Simulation summary

Compound; Symmetry; Theory; Result
YNi4Au8; I4/mmm; r2SCAN meta-GGA; "occupation n_4d per Y atom 2.0; centre of gravity of the occupied Y 4d states with respect to the Fermi energy -3.60 eV; occupation n_3d per Ni atom 8.9; centre of gravity of the occupied Ni 3d states with respect to the Fermi energy -1.25 eV; occupation n_5d per Au atom 9.7; centre of gravity of the occupied Au 5d states with respect to the Fermi energy -4.67 eV"
RbNa3(NO3)4; R32; r2SCAN meta-GGA; "occupation n_4p per Rb atom 6.0; occupied Rb 4p band center relative to the valence band maximum -8.58 eV; occupation n_2p per N atom 1.8; occupied N 2p band center relative to the valence band maximum -7.82 eV; occupation n_2p per O atom 4.5; occupied O 2p band center relative to the valence band maximum -3.17 eV"
Cs2HgBrCl3; Immm; r2SCAN+rVV10; "occupation n_3p per Cl atom 5.7; occupied Cl 3p band center relative to the valence band maximum -1.83 eV"
MgIn2GaSn2; Ibam; r2SCAN meta-GGA; "occupation n_4p per Ga atom 1.9; centre of gravity of the occupied Ga 4p states with respect to the Fermi energy -4.26 eV; occupation n_5s per Sn atom 1.4; centre of gravity of the occupied Sn 5s states with respect to the Fermi energy -7.16 eV; occupation n_5p per Sn atom 2.9; centre of gravity of the occupied Sn 5p states with respect to the Fermi energy -2.97 eV"